When orthorhombic KTlSO4 (Pnma) is calculated with DFT (PBEsol), the shear modulus is 13 GPa and the Young's modulus (Y) is 35 GPa.
When rhombohedral Pa3AsN4 (R-3m) is calculated with DFT (r2SCAN), the shear modulus is 86 GPa and the Young's modulus (Y) is 220 GPa.
When ScGeSe3 (R-3) is calculated with r2SCAN+rVV10, the shear modulus is 20 GPa and the Young's modulus (Y) is 50 GPa.
When monoclinic Nb3VO10 (P21/c) is calculated with DFT (r2SCAN), the shear modulus is 62 GPa and the Young's modulus (Y) is 159 GPa.
We ran DFT (r2SCAN) on rock-salt MgSe (Fm-3m) and found that its shear modulus is 47 GPa and its Young's modulus (Y) is 113 GPa.
When tetragonal Ba3Ge4Se (I4/mcm) is calculated with r2SCAN+rVV10, the shear modulus is 24 GPa and the Young's modulus (Y) is 60 GPa.
When trigonal Zr4NbMo12SbO48 (P31m) is calculated with r2SCAN+rVV10, the shear modulus is 21 GPa and the Young's modulus (Y) is 53 GPa.
When Sr3PbAl2Sb2O12 (Pn-3m) is calculated with DFT (r2SCAN), the shear modulus is 113 GPa and the Young's modulus (Y) is 279 GPa.